Calculated properties

Within PBE0@PBE, cotunnite-type strontium dihydride (space group Pnma) is found to have a theoretical minimum direct band gap of 5.673 eV.
BiGaO3 (space group P63/mmc) was studied in SevenNet-0 (machine-learned potential), where its average volume per atom equals 13.8 A^3/atom.
monoclinic AlBN2 (space group Cm) (-1.6% biaxial strain in the (100) plane) was studied in HSE06@PBE, where its theoretical minimum direct band gap equals 5.139 eV.
Within PBE, monoclinic LaY2ScO6 (space group Cm) is found to have a mass per unit volume of 5.350 g/cm³, a mean nearest-neighbour distance of 2.199 Å, an a-axis length of 13.45 Å, a lattice constant b of 3.491 Å, a c-axis length of 6.715 Å and an interaxial angle β in the conventional cell of 115.7 degrees.